Simulation summary

FeSrF5 [No. 8]
functional: r2SCAN+U shifted to the HSE06 gap
direct absorption onset at α = 1 μm⁻¹: 5.28 eV
computed offset of the absorption onset above the band gap: 0.20 eV
direct absorption onset at α = 10 μm⁻¹: 6.13 eV
optical absorption coefficient for vertical transitions at a wavelength of 589 nm: 0.00 per μm
ideal PCE at 0.5 μm absorber thickness (direct transitions only): 0.0 %

AuLiNa2Se2 [No. 72]
functional: r2SCAN shifted to the HSE06 gap
direct absorption onset at α = 1 μm⁻¹: 3.65 eV
computed offset of the absorption onset above the band gap: 0.61 eV
direct absorption onset at α = 10 μm⁻¹: 3.82 eV
optical absorption coefficient for vertical transitions at a wavelength of 589 nm: 0.00 per μm
ideal PCE at 0.5 μm absorber thickness (direct transitions only): 0.7 %